Computed values

crystal  system  method  remark  zero-point vibrational energy correction to the reaction energy, separated reactants to product [eV]
Si(100)-(2×1), with one F on each dimer atom  etch step (*Si)2(*SiF)SiF + Cl(g) → (*Si)2SiClF + *SiF• (Cl• breaking the Si-Si dimer bond), 1.18 nm² cell  r2SCAN+rVV10  without the halogen atom's spin-orbit coupling  0.03
Ge(100)-(2×1):H with one H on each dimer atom  etch step (*Ge)2GeF2 + F(g) → (*Ge)GeF3 + *Ge• (F• breaking the Ge-Ge back bond; once the site has reacted with 1 HF), 1.28 nm² supercell  r2SCAN+rVV10  its electronic state is in doubt  0.05